DFT results

With r2SCAN+rVV10 with HSE06 band edges, we obtain for a Fd$\bar{3}$m Si(111)/P2$_1$3 OsSi(100) heterostructure, fit 2 a valence-band offset (Si minus OsSi) of -0.556 eV and a conduction-band offset (Si minus OsSi) of -0.234 eV. Calculations on a Fm$\bar{3}$m BaTe(100)/I4/mmm Ba$_4$As$_2$O(001) heterostructure with r2SCAN+rVV10 with HSE06 band edges yield a valence-band offset (BaTe minus Ba$_4$As$_2$O) of -0.726 eV and a conduction-band offset (BaTe minus Ba$_4$As$_2$O) of 0.186 eV.